Relaxed structures from a DFT study of P on Se's site in ZnSe (F-43m)

They can include metastable forms and reference structures, such as a clean host or a free molecule. Learned potentials proposed many of the starting structures, and made any amorphous part.

The perfect supercell (128 Se and 128 Zn atoms), relaxed in HSEsol:
256
Lattice="-11.2665 11.2665 11.2665 11.2665 -11.2665 11.2665 11.2665 11.2665 -11.2665" pbc="T T T"
Se 9.857 9.859 -9.858
Zn 11.266 8.45 -8.449
Zn 8.449 11.267 -8.45
Se 9.857 7.042 -7.041
Se 7.041 9.859 -7.041
Zn 5.633 5.633 -5.633
Zn 11.266 5.633 -5.633
Zn 8.449 8.45 -5.633
Zn 5.633 11.267 -5.633
Se 4.225 4.225 -4.225
Se 9.858 4.225 -4.225
Se 15.491 4.225 -4.225
Se 7.041 7.042 -4.225
Se 12.674 7.042 -4.225
Se 4.225 9.858 -4.225
Se 9.857 9.859 -4.225
Se 7.041 12.675 -4.224
Se 4.224 15.491 -4.225
Zn 5.633 2.817 -2.817
Zn 11.266 2.817 -2.817
Zn 16.899 2.817 -2.817
Zn 2.817 5.633 -2.817
Zn 8.449 5.633 -2.817
Zn 14.082 5.633 -2.817
Zn 5.633 8.45 -2.817
Zn 11.266 8.45 -2.816
Zn 2.816 11.267 -2.816
Zn 8.449 11.267 -2.816
Zn 5.632 14.083 -2.816
Zn 2.816 16.9 -2.816
Se 4.225 1.408 -1.408
Se 9.857 1.408 -1.409
Se 15.491 1.408 -1.408
Se 1.408 4.225 -1.408
Se 7.041 4.225 -1.408
Se 12.674 4.225 -1.409
Se 4.225 7.042 -1.408
Se 9.858 7.041 -1.408
Se 1.408 9.858 -1.408
Se 7.041 9.858 -1.408
Se 4.224 12.675 -1.408
Se 1.408 15.491 -1.408
Zn -0.001 0 0
Zn 5.633 0 0
Zn 11.266 0 0
Zn 16.899 0 0
Zn 2.817 2.816 0
Zn 8.449 2.816 0
Zn 14.083 2.817 0
Zn 0 5.633 0
Zn 5.633 5.633 0
Zn 11.266 5.633 0
Zn 2.816 8.45 0
Zn 8.45 8.45 0
Zn 0 11.266 0
Zn 5.633 11.267 0
Zn 2.816 14.083 0
Zn 0 16.9 0
Se 4.224 -1.408 1.409
Se 9.858 -1.408 1.409
Se 15.491 -1.408 1.409
Se 1.408 1.408 1.408
Se 7.041 1.408 1.409
Se 12.674 1.408 1.408
Se 18.307 1.409 1.408
Se -1.409 4.225 1.408
Se 4.225 4.225 1.408
Se 9.857 4.225 1.408
Se 15.491 4.225 1.408
Se 1.408 7.041 1.408
Se 7.041 7.041 1.409
Se 12.674 7.041 1.408
Se -1.409 9.858 1.408
Se 4.225 9.858 1.409
Se 9.858 9.858 1.408
Se 1.408 12.675 1.409
Se 7.041 12.675 1.409
Se -1.409 15.491 1.409
Se 4.224 15.492 1.409
Se 1.407 18.308 1.409
Zn 5.632 -2.816 2.817
Zn 11.266 -2.816 2.817
Zn 16.899 -2.816 2.817
Zn 2.816 0 2.817
Zn 8.449 0 2.817
Zn 14.083 0 2.817
Zn -0.001 2.817 2.817
Zn 5.633 2.817 2.817
Zn 11.266 2.817 2.817
Zn 16.899 2.817 2.816
Zn -2.817 5.633 2.817
Zn 2.816 5.633 2.817
Zn 8.449 5.633 2.817
Zn 14.082 5.633 2.817
Zn 0 8.449 2.817
Zn 5.633 8.449 2.817
Zn 11.266 8.45 2.817
Zn -2.817 11.266 2.817
Zn 2.816 11.266 2.817
Zn 8.45 11.266 2.817
Zn -0.001 14.083 2.817
Zn 5.633 14.083 2.817
Zn -2.817 16.9 2.817
Zn 2.816 16.9 2.817
Se 4.224 -4.225 4.226
Se 9.858 -4.225 4.225
Se 15.491 -4.225 4.225
Se 1.407 -1.408 4.225
Se 7.041 -1.408 4.226
Se 12.674 -1.408 4.225
Se -1.409 1.409 4.225
Se 4.224 1.408 4.226
Se 9.858 1.408 4.225
Se 15.491 1.408 4.225
Se -4.226 4.225 4.225
Se 1.408 4.225 4.225
Se 7.041 4.225 4.225
Se 12.674 4.225 4.225
Se -1.409 7.041 4.225
Se 4.225 7.041 4.225
Se 9.858 7.041 4.225
Se -4.225 9.858 4.225
Se 1.408 9.858 4.225
Se 7.041 9.858 4.225
Se -1.409 12.674 4.225
Se 4.224 12.675 4.225
Se -4.225 15.491 4.225
Se 1.407 15.491 4.225
Zn 5.633 -5.633 5.633
Zn 11.266 -5.633 5.634
Zn 2.816 -2.817 5.634
Zn 8.449 -2.817 5.634
Zn 14.083 -2.816 5.634
Zn -0.001 0 5.634
Zn 5.633 0 5.634
Zn 11.266 0 5.634
Zn -2.817 2.817 5.634
Zn 2.816 2.817 5.634
Zn 8.449 2.817 5.634
Zn 14.082 2.817 5.633
Zn -5.634 5.633 5.634
Zn -0.001 5.634 5.634
Zn 5.633 5.633 5.633
Zn 11.266 5.633 5.633
Zn -2.818 8.45 5.633
Zn 2.816 8.45 5.633
Zn 8.449 8.45 5.633
Zn -5.634 11.267 5.633
Zn -0.001 11.266 5.633
Zn 5.633 11.266 5.633
Zn -2.817 14.083 5.634
Zn 2.816 14.083 5.634
Se 9.858 -7.042 7.042
Se 7.041 -4.225 7.042
Se 12.674 -4.225 7.042
Se 4.224 -1.408 7.042
Se 9.858 -1.408 7.042
Se 1.408 1.409 7.042
Se 7.041 1.409 7.042
Se 12.674 1.408 7.042
Se -1.409 4.225 7.042
Se 4.224 4.225 7.042
Se 9.858 4.225 7.042
Se -4.226 7.041 7.042
Se 1.408 7.042 7.042
Se 7.041 7.041 7.042
Se 12.674 7.042 7.042
Se -7.042 9.858 7.042
Se -1.409 9.858 7.042
Se 4.224 9.858 7.042
Se 9.858 9.858 7.042
Se -4.225 12.675 7.042
Se 1.408 12.675 7.042
Se 7.041 12.675 7.042
Zn 11.266 -8.45 8.45
Zn 8.449 -5.633 8.45
Zn -0.001 8.45 8.45
Zn 5.633 8.45 8.45
Zn -8.45 11.267 8.45
Zn -2.818 11.266 8.45
Zn 2.816 11.266 8.45
Zn 8.45 11.266 8.45
Zn 5.632 -2.817 8.45
Zn 11.266 -2.817 8.45
Zn 2.816 0 8.45
Zn 8.45 0 8.45
Zn -0.001 2.817 8.451
Zn 5.633 2.817 8.45
Zn 11.266 2.817 8.45
Zn -2.817 5.633 8.45
Zn 2.816 5.633 8.451
Zn 8.45 5.633 8.45
Zn -5.634 8.45 8.45
Zn 11.266 8.45 8.45
Se 9.858 -9.858 9.858
Se 7.041 -7.042 9.858
Se 4.224 -4.225 9.858
Se 9.858 -4.225 9.858
Se 1.408 -1.408 9.858
Se 7.041 -1.408 9.858
Se -1.409 1.409 9.859
Se 4.224 1.408 9.859
Se 9.858 1.408 9.858
Se -4.226 4.225 9.859
Se 1.408 4.225 9.859
Se 7.041 4.225 9.859
Se -7.043 7.042 9.859
Se -1.409 7.042 9.859
Se 4.224 7.042 9.859
Se 9.858 7.042 9.858
Se -9.859 9.858 9.858
Se -4.226 9.858 9.859
Se 1.408 9.858 9.858
Se 7.041 9.858 9.858
Zn 8.449 -8.45 11.266
Zn 5.633 -5.634 11.266
Zn 2.816 -2.817 11.267
Zn 8.449 -2.817 11.267
Zn 0 0 11.267
Zn 5.633 0 11.267
Zn -2.817 2.817 11.267
Zn 2.816 2.817 11.267
Zn 8.45 2.817 11.267
Zn -5.634 5.634 11.267
Zn -0.001 5.634 11.267
Zn 5.633 5.633 11.267
Zn 8.449 8.45 11.267
Zn -8.451 8.45 11.267
Zn -2.818 8.45 11.267
Zn 2.816 8.45 11.267
Se 7.041 -4.225 12.675
Se 4.224 -1.408 12.675
Se 1.408 1.408 12.675
Se 7.041 1.408 12.675
Se -1.409 4.225 12.675
Se 4.225 4.225 12.675
Se -4.226 7.042 12.675
Se 1.408 7.042 12.675
Se 7.041 7.042 12.675
Zn 5.633 -2.817 14.083
Zn 2.816 0 14.083
Zn -0.001 2.817 14.083
Zn 5.633 2.817 14.084
Zn -2.817 5.633 14.084
Zn 2.816 5.634 14.084
Se 4.224 -4.225 15.491
Se 1.408 -1.408 15.491
Se -1.409 1.408 15.492
Se 4.225 1.408 15.492
Se -4.225 4.225 15.492
Se 1.408 4.225 15.492
Zn 2.816 -2.816 16.9
Zn 0 0 16.9
Zn -2.817 2.816 16.9
Zn 2.816 2.817 16.9
Se 1.408 1.408 18.308

A periodic cell (1 P, 127 Se and 128 Zn atoms, charge +1), relaxed in HSEsol:
256
Lattice="-11.2665 11.2665 11.2665 11.2665 -11.2665 11.2665 11.2665 11.2665 -11.2665" pbc="T T T"
Zn 8.492 11.268 -8.472
Se 12.664 9.814 -7.057
Zn 8.44 14.085 -5.637
Zn 5.625 16.898 -5.623
Zn 8.128 8.718 -5.365
Se 12.664 7.026 -4.269
Se 15.553 4.228 -4.184
Se 7.003 6.993 -4.209
Se 9.879 9.849 -4.234
Se 7.036 12.666 -4.23
Se 4.214 15.497 -4.204
Zn 5.631 2.821 -2.818
Zn 16.939 2.807 -2.783
Zn 8.492 5.611 -2.815
Zn 14.087 5.63 -2.835
Zn 5.595 8.446 -2.789
Zn 11.279 8.405 -2.816
Zn 2.816 11.282 -2.801
Zn 8.445 11.276 -2.807
Zn 5.63 14.085 -2.811
Zn 2.801 16.9 -2.778
Se 4.231 1.415 -1.41
Se 9.861 1.426 -1.425
Se 15.498 1.407 -1.402
Se 21.127 1.391 -1.39
Se 1.395 4.217 -1.389
Se 7.047 4.234 -1.423
Se 12.678 4.23 -1.422
Se 4.204 7.038 -1.393
Se 9.858 7.037 -1.406
Se 12.672 9.843 -1.427
Se 1.402 9.885 -1.387
Se 7.036 9.852 -1.416
Se 4.219 12.687 -1.395
Se 9.865 12.665 -1.418
Se 1.368 15.534 -1.334
Zn 5.673 0.033 -0.009
Zn 11.259 0.016 -0.009
Zn 16.897 -0.002 0.005
Zn 2.818 2.809 0.005
Zn 8.462 2.832 -0.009
Zn 14.084 2.821 -0.007
Zn -0.003 5.634 0.016
Zn 5.635 5.631 0
Zn 11.277 5.627 0.001
Zn 16.898 5.633 -0.002
Zn 8.44 8.446 0.002
Zn 14.078 8.436 -0.01
Zn 2.81 8.465 0.015
Zn 11.261 11.244 -0.01
Zn 5.63 11.272 0.002
Zn 2.809 14.1 0.017
Zn 0.011 22.514 0.005
Zn 0.02 11.283 0.06
Zn 0.027 16.985 0.152
Se 1.642 18.361 1.338
Se 4.287 -1.368 1.412
Se 9.859 -1.395 1.403
Se 15.453 -1.387 1.403
Se 1.412 1.395 1.414
Se 7.065 1.433 1.409
Se 12.662 1.427 1.4
Se 18.313 1.394 1.417
Se -1.409 4.223 1.421
Se 4.227 4.222 1.407
Se 9.858 4.238 1.407
Se 15.494 4.223 1.406
Se 1.412 7.044 1.414
Se 7.032 7.044 1.407
Se 12.678 7.036 1.408
Se 9.86 9.842 1.403
Se -1.407 9.859 1.414
Se 4.214 9.879 1.414
Se 7.063 12.66 1.401
Se 4.278 15.477 1.394
Se -1.388 21.081 1.417
Se 1.368 12.749 1.451
P -1.112 16.078 1.995
Zn 0.137 19.655 2.687
Zn 5.672 -2.801 2.816
Zn 11.254 -2.804 2.82
Zn 16.805 -2.816 2.817
Zn 2.821 -0.019 2.814
Zn 8.462 0.015 2.816
Zn 14.052 0.02 2.817
Zn 0.011 2.817 2.811
Zn 5.631 2.814 2.816
Zn 11.264 2.833 2.818
Zn 16.901 2.816 2.814
Zn 2.824 5.634 2.816
Zn 8.441 5.635 2.816
Zn 14.091 5.633 2.818
Zn 11.26 8.432 2.816
Zn 0.01 8.451 2.823
Zn 5.625 8.46 2.815
Zn -2.774 11.263 2.844
Zn 2.801 11.304 2.817
Zn 8.46 11.253 2.817
Zn 5.668 14.072 2.816
Zn 2.92 16.903 2.82
Zn 0.027 14.234 2.902
Se -1.121 17.748 3.665
Se 4.286 -4.209 4.241
Se 9.86 -4.22 4.231
Se 15.432 -4.218 4.232
Se 7.066 -1.391 4.234
Se 12.656 -1.389 4.233
Se 18.269 -1.393 4.176
Se -1.409 1.41 4.22
Se 4.224 1.398 4.224
Se 9.861 1.425 4.231
Se 15.471 1.423 4.221
Se 1.412 4.224 4.219
Se 7.035 4.226 4.227
Se 12.678 4.231 4.227
Se 18.298 4.224 4.227
Se -1.41 7.044 4.212
Se 4.227 7.046 4.225
Se 9.857 7.029 4.228
Se 7.064 9.835 4.224
Se 12.657 9.835 4.236
Se 1.413 9.871 4.219
Se 4.287 12.635 4.22
Se -1.38 12.706 4.216
Se 9.858 12.663 4.23
Se 1.642 15.421 4.278
Zn 5.672 -5.634 5.649
Zn 11.254 -5.63 5.646
Zn 16.805 -5.633 5.634
Zn 2.84 -2.826 5.624
Zn 8.46 -2.809 5.641
Zn 0.013 0 5.588
Zn 5.64 0.001 5.633
Zn 11.263 0.028 5.648
Zn 16.862 0.027 5.63
Zn 2.812 2.807 5.619
Zn 8.445 2.824 5.633
Zn 14.077 2.831 5.649
Zn -0.006 5.633 5.616
Zn 5.635 5.639 5.633
Zn 11.277 5.639 5.635
Zn 8.462 8.437 5.643
Zn 14.085 8.443 5.642
Zn -2.805 8.459 5.62
Zn 2.818 8.458 5.627
Zn 5.672 11.235 5.641
Zn -5.635 11.266 5.635
Zn 0.014 11.281 5.629
Zn 11.258 11.253 5.643
Zn -2.808 14.065 5.627
Zn 0.137 16.77 5.572
Zn 14.042 -2.797 5.653
Zn 2.958 14.006 5.707
Se 4.232 -1.411 7.039
Se 15.483 -1.404 7.046
Se 1.406 1.389 7.027
Se -1.407 4.219 7.026
Se 4.205 4.232 7.027
Se 9.859 4.231 7.042
Se -4.203 7.04 7.018
Se 1.39 7.052 7.019
Se -7.037 9.858 7.039
Se -1.405 9.874 7.027
Se 4.23 9.856 7.042
Se -4.23 12.682 7.036
Se 1.432 12.668 7.049
Se -1.388 15.499 6.998
Se 9.859 -7.047 7.055
Se 15.453 -7.047 7.063
Se 7.066 -4.216 7.059
Se 12.656 -4.217 7.061
Se 9.867 -1.397 7.053
Se 7.041 1.418 7.053
Se 12.669 1.43 7.068
Se 7.044 7.036 7.055
Se 12.68 7.036 7.055
Se 9.861 9.843 7.058
Se 7.056 12.664 7.053
Zn 2.818 -0.011 8.44
Zn 8.451 -0.006 8.445
Zn -0.006 2.806 8.428
Zn 5.597 2.822 8.422
Zn -2.807 5.634 8.437
Zn 2.776 5.632 8.422
Zn 8.492 5.66 8.447
Zn -5.594 8.458 8.419
Zn -0.008 8.459 8.437
Zn 5.631 8.451 8.449
Zn -8.441 11.277 8.441
Zn -2.811 11.276 8.44
Zn 0.011 14.088 8.432
Zn 11.259 -8.459 8.466
Zn 8.462 -5.634 8.465
Zn 14.052 -5.633 8.47
Zn 5.64 -2.817 8.451
Zn 11.263 -2.802 8.478
Zn 11.286 2.876 8.466
Zn 11.281 8.446 8.465
Zn 2.825 11.258 8.461
Zn 8.456 11.257 8.46
Se 4.224 -4.226 9.848
Se -4.203 4.217 9.843
Se 1.39 4.219 9.842
Se 7 4.277 9.842
Se -6.979 7.037 9.818
Se -1.408 7.047 9.846
Se 4.169 7.057 9.822
Se -4.211 9.869 9.848
Se 7.065 -7.041 9.883
Se 9.861 -4.219 9.876
Se 7.041 -1.398 9.868
Se 4.219 1.407 9.857
Se 9.879 1.422 9.872
Se 9.887 7.033 9.89
Se -9.835 9.866 9.852
Se 1.393 9.866 9.853
Se 7.036 9.853 9.866
Zn 8.121 2.545 10.996
Zn 2.778 2.8 11.25
Zn 5.518 5.65 11.241
Zn 8.459 8.443 11.249
Zn -8.309 8.524 11.19
Zn 8.462 -8.459 11.282
Zn 8.445 -2.817 11.275
Zn 5.596 -0.028 11.272
Zn -2.809 2.811 11.261
Zn -5.598 5.633 11.256
Zn -0.014 5.633 11.256
Zn -2.808 8.459 11.259
Zn 2.785 8.459 11.263
Se 6.917 7.09 12.612
Se 7.035 -4.223 12.676
Se 4.205 -1.423 12.682
Se 1.39 1.392 12.669
Se 7 1.392 12.728
Se -1.407 4.221 12.671
Se 4.173 4.218 12.668
Se -4.205 7.046 12.671
Se 1.385 7.048 12.67
Zn 8.015 5.382 13.832
Zn 8.441 -5.634 14.085
Zn 5.635 -2.818 14.089
Zn 2.776 -0.028 14.082
Zn -0.014 2.806 14.083
Zn 5.518 2.791 14.1
Zn -2.808 5.634 14.084
Zn 2.765 5.631 14.081
Se 4.227 -4.225 15.496
Se 7.044 -1.395 15.486
Se 4.169 1.372 15.507
Se -4.205 4.221 15.496
Se 1.385 4.22 15.498
Se 6.917 4.162 15.54
Zn -2.808 2.808 16.909
Zn 2.785 2.813 16.909
Se 1.393 1.403 18.316

A periodic cell (1 P, 127 Se and 128 Zn atoms, net moment 1 μB), relaxed in HSEsol:
256
Lattice="-11.2665 11.2665 11.2665 11.2665 -11.2665 11.2665 11.2665 11.2665 -11.2665" pbc="T T T"
Se 9.86 9.859 -9.855
Zn 11.269 8.449 -8.447
Zn 8.464 11.264 -8.429
Se 9.858 7.04 -7.041
Se 7.04 9.856 -7.039
Zn 5.635 5.633 -5.635
Zn 11.266 5.632 -5.632
Zn 8.451 8.449 -5.631
Zn 5.634 11.268 -5.63
Zn 11.269 11.262 -5.628
Zn 8.448 14.082 -5.643
Zn 5.628 16.903 -5.628
Se 9.858 4.224 -4.224
Se 15.502 4.225 -4.213
Se 7.041 7.041 -4.224
Se 12.675 7.039 -4.223
Se 4.225 9.858 -4.224
Se 9.858 9.854 -4.22
Se 7.042 12.675 -4.224
Se 4.221 15.492 -4.22
Zn 5.633 2.816 -2.816
Zn 16.915 2.823 -2.8
Zn 2.821 5.636 -2.821
Zn 8.448 5.632 -2.816
Zn 14.082 5.633 -2.814
Zn 11.266 8.447 -2.814
Zn 5.633 8.45 -2.815
Zn 2.816 11.267 -2.815
Zn 8.449 11.267 -2.816
Zn 5.633 14.083 -2.816
Zn 2.814 16.9 -2.814
Se 4.225 1.409 -1.407
Se 15.501 1.416 -1.4
Se 1.418 4.235 -1.415
Se 7.04 4.225 -1.407
Se 12.673 4.223 -1.408
Se 4.226 7.042 -1.408
Se 9.857 7.04 -1.406
Se 1.408 9.86 -1.408
Se 7.04 9.858 -1.407
Se 4.224 12.674 -1.407
Se 1.406 15.49 -1.406
Zn 0.02 -0.003 0.015
Zn 5.633 0 0
Zn 16.915 0.016 0.007
Zn 2.806 2.815 -0.001
Zn 8.449 2.815 -0.001
Zn 14.082 2.822 0.006
Zn 5.629 5.631 0.003
Zn 11.265 5.633 0.002
Zn 2.798 8.432 -0.001
Zn 8.448 8.449 0.001
Zn -0.003 11.263 0.003
Zn 5.626 11.26 0.001
Zn 2.815 14.082 0.001
Zn 8.448 14.082 0
Zn -0.001 16.899 0.002
Se 9.858 -1.408 1.408
Se 15.502 -1.397 1.408
Se 1.418 1.402 1.419
Se 7.04 1.409 1.409
Se 12.673 1.409 1.407
Se 18.332 1.433 1.433
Se 4.22 4.224 1.408
Se 9.856 4.226 1.409
Se 15.492 4.228 1.411
P -1.367 4.267 1.45
Se 1.378 7.012 1.388
Se 7.039 7.042 1.411
Se 12.673 7.042 1.409
Se 4.213 9.847 1.407
Se -1.41 9.853 1.408
Se 9.856 9.858 1.409
Se 1.408 12.673 1.411
Se 7.037 12.671 1.408
Se -1.408 15.49 1.409
Se 4.225 15.49 1.409
Se 1.408 18.307 1.409
Zn -0.085 2.827 2.732
Zn 5.635 -2.819 2.817
Zn 11.266 -2.816 2.816
Zn 16.902 -2.817 2.817
Zn 2.821 -0.005 2.82
Zn 8.448 0.001 2.816
Zn 14.082 0.003 2.817
Zn 5.629 2.819 2.815
Zn 11.265 2.818 2.816
Zn 16.896 2.831 2.838
Zn 2.793 5.626 2.81
Zn 8.448 5.636 2.819
Zn 14.082 5.636 2.82
Zn -0.008 8.427 2.81
Zn 5.626 8.447 2.818
Zn 11.265 8.451 2.817
Zn -2.815 11.263 2.815
Zn 2.813 11.26 2.818
Zn 8.447 11.266 2.816
Zn 0.002 14.082 2.819
Zn 5.632 14.081 2.816
Zn -2.816 16.899 2.816
Zn 2.817 16.899 2.817
Se 4.226 -4.227 4.226
Se 9.858 -4.224 4.224
Se 15.492 -4.224 4.223
Se 1.411 -1.412 4.229
Se 7.041 -1.408 4.225
Se 12.675 -1.407 4.223
Se -1.399 1.402 4.235
Se 4.226 1.409 4.226
Se 9.857 1.41 4.224
Se 15.489 1.407 4.227
Se -4.232 4.235 4.235
Se 1.377 4.205 4.194
Se 7.039 4.227 4.226
Se 12.673 4.226 4.226
Se -1.429 7.011 4.194
Se 4.212 7.035 4.219
Se 9.856 7.047 4.23
Se 1.401 9.846 4.219
Se -4.225 9.86 4.226
Se 7.038 9.859 4.228
Se -1.407 12.673 4.226
Se 4.225 12.672 4.228
Se -4.224 15.49 4.224
Se 1.413 15.49 4.23
Zn 5.635 -5.633 5.633
Zn 11.269 -5.63 5.633
Zn 2.818 -2.819 5.636
Zn 8.451 -2.814 5.633
Zn 14.084 -2.815 5.631
Zn 5.633 0.001 5.634
Zn 11.266 0.003 5.631
Zn 2.798 2.816 5.615
Zn 8.448 2.818 5.633
Zn 14.081 2.818 5.636
Zn -0.008 5.626 5.61
Zn 5.626 5.634 5.63
Zn 11.265 5.634 5.634
Zn -2.818 8.432 5.615
Zn 2.814 8.448 5.631
Zn 8.448 8.456 5.64
Zn -5.633 11.267 5.634
Zn 0 11.26 5.63
Zn 5.636 11.27 5.639
Zn -2.816 14.082 5.633
Zn 2.823 14.082 5.64
Se 9.86 -7.039 7.043
Se 7.04 -4.223 7.04
Se 12.678 -4.222 7.038
Se 4.225 -1.408 7.042
Se 9.858 -1.404 7.038
Se 1.408 1.409 7.043
Se 7.04 1.41 7.042
Se 12.674 1.408 7.042
Se -1.41 4.224 7.037
Se 4.213 4.223 7.03
Se 9.856 4.225 7.042
Se -4.225 7.042 7.043
Se 1.401 7.035 7.03
Se 7.038 7.044 7.042
Se 12.672 7.042 7.043
Se -1.41 9.847 7.03
Se -7.042 9.858 7.042
Se 4.225 9.859 7.043
Se -4.224 12.674 7.042
Se 1.41 12.671 7.042
Se -7.038 15.492 7.038
Se 9.857 9.87 7.053
Se 7.049 12.683 7.052
Zn 11.287 -8.435 8.448
Zn 8.464 -5.613 8.448
Zn 11.269 -2.812 8.445
Zn -0.003 2.819 8.447
Zn 5.625 2.818 8.443
Zn -2.815 5.631 8.447
Zn 2.813 5.634 8.444
Zn 8.447 5.633 8.449
Zn 0 8.447 8.444
Zn -2.816 11.259 8.443
Zn -0.001 14.081 8.449
Zn 5.634 -2.813 8.451
Zn 2.816 0.001 8.45
Zn 8.449 0 8.45
Zn 11.265 2.816 8.451
Zn 11.266 8.449 8.453
Zn -5.633 8.45 8.45
Zn 5.636 8.456 8.453
Zn -8.447 11.268 8.451
Zn 2.822 11.27 8.453
Zn 8.456 11.282 8.466
Se 9.881 -9.833 9.884
Se 7.067 -7.018 9.884
Se 4.222 -4.223 9.857
Se 9.868 -4.215 9.852
Se 1.407 -1.408 9.858
Se 7.042 -1.408 9.859
Se -1.409 1.409 9.858
Se 4.224 1.41 9.858
Se 9.858 1.408 9.859
Se -4.225 4.225 9.858
Se 1.408 4.227 9.857
Se 7.037 4.224 9.855
Se -7.042 7.041 9.858
Se -1.407 7.042 9.857
Se 4.225 7.044 9.855
Se 9.856 7.041 9.859
Se -9.857 9.856 9.857
Se -4.224 9.858 9.858
Se 1.41 9.859 9.855
Se 7.049 9.868 9.866
Se -1.41 12.671 9.855
Zn 8.464 -8.435 11.282
Zn 11.182 -5.717 11.278
Zn 5.63 -5.613 11.282
Zn 2.815 -2.814 11.268
Zn 8.448 -2.826 11.265
Zn -0.002 0.001 11.266
Zn 5.633 0 11.266
Zn 2.815 2.818 11.265
Zn 8.448 2.816 11.265
Zn -5.633 5.632 11.266
Zn 0.002 5.636 11.266
Zn 5.632 5.633 11.265
Zn -8.448 8.449 11.268
Zn -2.816 8.449 11.265
Zn 8.455 8.449 11.272
Zn 2.822 8.456 11.266
Zn -0.001 11.266 11.265
Se 7.034 -4.215 12.685
Se 4.22 -1.404 12.675
Se 1.406 1.41 12.674
Se 7.042 1.408 12.675
Se -1.408 4.226 12.673
Se 4.224 4.225 12.674
Se -4.224 7.04 12.674
Se 1.413 7.046 12.673
Se 7.041 7.041 12.673
Se -7.038 9.854 12.675
Zn 8.46 -5.717 13.999
Zn 5.628 -2.812 14.086
Zn 2.813 0.003 14.083
Zn -0.001 2.818 14.083
Zn 5.633 2.816 14.082
Zn -2.816 5.633 14.083
Zn 2.817 5.634 14.082
Se 4.22 -4.221 15.495
Se 1.405 -1.407 15.493
Se -1.411 1.409 15.491
Se 4.225 1.408 15.491
Se -4.225 4.223 15.491
Se 1.408 4.226 15.491
Zn 2.813 -2.815 16.902
Zn -0.001 0.003 16.9
Zn -2.812 2.822 16.899
Zn 2.818 2.818 16.899
Se 1.41 1.407 18.307
